First-principles data

When the (01-12) surface of AuAlO2 (space group R-3m) is calculated with r2SCAN, the ionization potential (IP) is 4.72 eV.

When a (11-1) slab of monoclinic Ge1 Ir2 Sr2 (space group C2/c, No. 15) (slab: large) is calculated with BEEF-vdW, on RPBE's structures, the C adsorption energy (BEEF-vdW) is 1.68 eV, the O adsorption energy (BEEF-vdW) is -1.39 eV and the difference in adsorption energies ΔE_ads(C) − ΔE_ads(O) at the BEEF-vdW level is 3.071 eV.

When tetragonal Ba3 O7 V2 (space group I4/mmm, No. 139) is calculated with HSE06, the theoretical energy band gap is 1.16 eV.

We ran r2SCAN on CdSnSb2 (space group I-42d) (face: (0 0 1)) and found that its average surface energy γ_avg of the Wulff particle is 0.47 J/m2, its percentage of total facet area from the dominant form in the equilibrium morphology is 38 %, its equilibrium morphology flatness is 1, its elongation ratio of the Wulff shape is 1.02, its sphericity of the equilibrium crystal shape is 0.97 and its formation energy at a particle size of 5 nm is 0.038 eV atom⁻¹.

When tetragonal Mn1 Pt2 Ti1 (space group I4/mmm, No. 139) is calculated with r2SCAN, the maximum atomic magnetic moment μ_max is 4.00 μ_B, the volume magnetization μ0M is 0.00 T, the abs((N_↑ − N_↓)/(N_↑ + N_↓)) at EF is 0.00 % and the energy gain of the FM state over the most stable alternative spin configuration is -35 meV per magnetic atom.

When Hg4MnAl2Te8 (space group I-4m2) is calculated with r2SCAN+rVV10, the density ρ is 6.55 g/cc, the E_hull (compound itself excluded from the hull) is 9 meV per atom and the cohesive energy (E_coh) is 2.61 eV atom⁻¹.

When the point defect Ag_i in tetragonal Ag3 Hg2 In3 Te8 (space group P-4, No. 81) is calculated with a hydrogen-like model (on r2SCAN+rVV10's band mass) (remark: a hydrogen-like estimate), the donor ionisation energy (EC − ED) is 0.01 eV and the min(ET − EV, EC − ET) for the deepest defect level is 0.01 eV.

We ran r2SCAN+rVV10 on hexagonal tungsten disilicide (space group P6222, No. 180) (non-spin-polarized) and found that its formation energy is -0.26 eV atom⁻¹. As measured, WSi2 (I4/mmm) has a formation enthalpy of -91.8 kJ/mol.

When a (110) slab of natalyite (NaVSi2O6) is calculated with r2SCAN+U, the adsorption energy for H2O bound to a cationic metal or metalloid centre is -1.13 eV, the adsorption energy for NH3 bound to a cationic metal or metalloid centre is -1.17 eV and the adsorption energy difference (H2O minus NH3) at a metal or metalloid cation site is 0.03 eV.

When tetragonal Mn2 P2 Ra1 (space group I4/mmm, No. 139) is calculated with r2SCAN, the shear modulus of elasticity is 37 GPa and the E-modulus is 91 GPa.

When the (101) surface of C49 TiSi2 (space group Cmcm) is calculated with r2SCAN+rVV10, the work function is 4.29 eV. Experimentally, TiSi2 (Fddd) has a work function of 3.95 eV.

When monoclinic O12 W2 Y5 (space group C2/m, No. 12) is calculated with r2SCAN+rVV10, the shear modulus of elasticity is 80 GPa and the E-modulus is 208 GPa.

We ran r2SCAN on α-cerium (non-spin-polarized) and found that its density ρ is 9.17 g/cc, its cohesive energy (E_coh) is 3.97 eV atom⁻¹ and its D(EF) is 1.586 per eV per atom. In the lab, Ce (cubic) shows a density of 6770 kg/m³ (293 K). In the lab, Ce (fcc, Fm-3m) shows a cohesive energy of 4.32 eV per atom.

When monoclinic Al2 Mg3 N4 (space group C2/c, No. 15) is calculated with r2SCANh, the volume is 10.7 Å3/atom.

When Si on Bi's site in Bi2O2Se (space group I4/mmm) is calculated with a hydrogen-like model (on r2SCAN's band mass) (remark: a hydrogen-like estimate), the depth of the defect donor level from the conduction band edge (HSE06 hybrid functional) is 0.00 eV and the deepest defect level from the nearest band edge (HSE06) is 0.00 eV.

When orthorhombic Ba1 S4 Y2 (space group Pnma, No. 62) is calculated with HSE06, the theoretical energy band gap is 2.68 eV.